DFT results

## Ba2W2N5 (space group C2/m)
HSE06 results
largest local moment: 0.12 Bohr magnetons
magnetisation μ_0M: 0.00 T